Computed values

The band of the torsion of OH bonded to Si (one mode per cell) at the reacting site after the step O-H* + Hf(MeCp)2Me(OMe) → O-Hf(MeCp)Me(OMe)* + MeCpH on hydroxylated α-cristobalite SiO₂(101) (single silanols, 4.9 OH/nm²) (in-plane cell area of 1.6 nm²) was studied in r2SCAN+rVV10 (remark: such values missed their lab check in r2SCAN+rVV10; the product may have lower forms), where its harmonic wavenumber equals 809 1/cm and its harmonic wavenumber ν̃ of the deuterated analogue (D instead of H) equals 583 1/cm.